Within DFT-PBEsol, V4InGa (C2/m) is found to have an elastic Debye temperature of 475.1 K.